Computed values

According to PBEsol+DMFT, SrNi2In2 (C2/m) has a largest long-lived d-shell local moment in the paramagnetic state of 0.089 Bohr magnetons, an instantaneous d-shell moment (maximum over sites) of 0.951 Bohr magnetons and a m*/m$_{band}$ of 1.304. According to SOGGA, Pd8Cu2In (C2/m) has a N(E) within ~0.4 eV of E$_F$ of 0.996 states/eV per atom.